{"formula": "insertion reaction GeCl4 + SiH2 → GeCl3SiH2Cl in the gas phase", "xc": "ωB97X-D3(BJ)", "d(Ge–Cl) of the broken bond in the product [Å]": 3.54, "residual Ge···Cl Mayer bond order in the product after cleavage of that bond": 0.00, "product Ge-Si bond length (bond formed by the reaction) [Å]": 2.36, "Mayer bond order between the newly bonded Ge and Si atoms in the product": 0.85, "product Si-Cl bond length (bond formed by the reaction) [Å]": 2.04, "Mayer bond order between the newly bonded Si and Cl atoms in the product": 1.18}
{"formula": "gaseous GeClI3⁺", "case": "doublet, cation of: chlorotriiodogermane", "xc": "ωB97X-D3(BJ)", "Ge–Cl distance [Å]": 2.084, "shortest centre–ligand Ge–I bond distance [Å]": 2.408, "longest Ge–I distance from the central atom to a ligand [Å]": 2.515, "smallest Cl–Ge–I bond angle [°]": 111, "largest chlorine–germanium–iodine bond angle [°]": 117, "smallest angle between two Ge–I bonds at the same Ge atom [°]": 79}
{"formula": "gas-phase GeCl4 + Zn(C2H5)2 ligand-exchange product complex before dissociation into GeCl3CH2CH3 and Zn(C2H5)Cl", "case": "S = 0", "xc": "ωB97X-D3(BJ)", "r_Ge–Cl (bond cleaved in the reaction) [Å]": 3.67, "Ge–Cl Mayer BO (bond cleaved in the reaction)": 0.02, "r_Zn–C (bond cleaved in the reaction) [Å]": 4.44, "Zn–C Mayer BO (bond cleaved in the reaction)": 0.00, "germanium–carbon distance for the bond that the reaction forms [Å]": 1.92, "germanium-carbon bond order from Mayer analysis for the bond that the reaction forms": 1.07}
{"formula": "gaseous GeClI3", "case": "name: chlorotriiodogermane", "xc": "ωB97X-D3(BJ)", "Ge–Cl distance [Å]": 2.130, "distance between the central Ge atom and a coordinating I atom [Å]": 2.461, "θ_Cl-Ge-I [°]": 108, "smallest angle between two Ge–I bonds at the same Ge atom [°]": 110, "θ_max(I–Ge–I) [°]": 111}
{"formula": "gas-phase abstraction pathway from GeCl2 + H to GeCl + HCl", "xc": "ωB97X-D3(BJ)", "length of the reacting Ge–Cl bond in the first reactant [Å]": 2.17, "Ge–Cl Mayer bond order in the first reactant (reacting bond)": 1.10, "Ge partial charge in the first reactant (Hirshfeld scheme) [e]": 0.37}
{"formula": "the transition state of the gas-phase ligand exchange GeCl4 + Si2H6 → GeHCl3 + SiH3SiH2Cl", "case": "singlet path", "xc": "ωB97X-D3(BJ)", "breaking Ge–Cl bond length [Å]": 2.44, "breaking-bond Ge-Cl MBO": 0.55, "breaking Si–H bond length [Å]": 1.68, "breaking-bond Si-H MBO": 0.42, "length of the forming Ge–H bond [Å]": 1.64, "Mayer bond index for the forming Ge-H bond": 0.49}
{"formula": "the transition state of the gas-phase abstraction GeCl2 + SiH3 → GeCl + SiH3Cl", "case": "doublet path", "xc": "ωB97X-D3(BJ)", "breaking Ge–Cl bond length [Å]": 2.43, "breaking-bond Ge-Cl MBO": 0.55, "length of the forming Si–Cl bond [Å]": 2.33, "Mayer bond index for the forming Si-Cl bond": 0.65}
{"formula": "gaseous GeCl(NH2)3⁻", "case": "doublet, anion of: triaminochlorogermane", "xc": "ωB97X-D3(BJ)", "Ge–Cl distance [Å]": 2.622, "shortest centre–ligand Ge–N bond distance [Å]": 1.880, "longest Ge–N distance from the central atom to a ligand [Å]": 1.928, "smallest Cl–Ge–N bond angle [°]": 89, "largest chlorine–germanium–nitrogen bond angle [°]": 172, "smallest angle between two Ge–N bonds at the same Ge atom [°]": 95}